First-principles data

We ran HSE on the Fᵢ–Al_Ga complex in IGZO (InGaZnO₄) [P2/m, no. 10] (Ga and Zn ordered in rows, charge +2, spin 3/2, about C1 symmetry, nucleus: F with 1 Al at 1.84 Å and 2 Zn at 2.01 to 2.03 Å, part of the defect, 2.28 Å from the atom with the most spin) (remark: in a test radical the isotropic part was over 25% off the all-electron value) and found that its smallest-magnitude ¹⁹F HFC tensor principal component is 10.2 MHz, its ¹⁹F principal hyperfine coupling constant (intermediate in magnitude) is -13.5 MHz, its largest-magnitude ¹⁹F HFC tensor principal component is 28.2 MHz and its core contribution to the ¹⁹F Fermi-contact hyperfine coupling is -13.1 MHz.
We ran HSE on the Hᵢ–Fᵢ complex in monoclinic hafnia [P2₁/c, no. 14] (charge +1, spin 1/2, about C1 symmetry, nucleus: F with 2 O at 2.12 to 2.29 Å and 3 Hf at 2.22 to 2.48 Å, part of the defect, 2.12 Å from the atom with the most spin) (remark: in a test radical the isotropic part was over 25% off the all-electron value) and found that its smallest-magnitude ¹⁹F HFC tensor principal component is 170 MHz, its ¹⁹F principal hyperfine coupling constant (intermediate in magnitude) is 174 MHz, its largest-magnitude ¹⁹F HFC tensor principal component is 633 MHz and its core contribution to the ¹⁹F Fermi-contact hyperfine coupling is -105 MHz.
When F on O's site next to Sn on Si's site in alpha-quartz SiO2 [P3221] (charge 0, spin 1/2, about C1 symmetry, nucleus: F with 1 Si at 1.58 Å, part of the defect, 2.9 Å from the atom with the most spin) is calculated with HSE (remark: in a test radical the isotropic part was over 25% off the all-electron value), the smallest-magnitude ¹⁹F HFC tensor principal component is 3.41 MHz, the ¹⁹F principal hyperfine coupling constant (intermediate in magnitude) is 3.51 MHz, the largest-magnitude ¹⁹F HFC tensor principal component is 6.87 MHz and the core contribution to the ¹⁹F Fermi-contact hyperfine coupling is 0.17 MHz.